First-principles data

## Ag1 Ge1 Pd2 (P4/mmm, no. 123), lattice fixed to that of Pd2AgSn
PBEsol+SOC results
DOS within ~0.2 eV of EF: 0.689 states/eV per atom
mean Fermi speed: 4.166 10⁵ m/s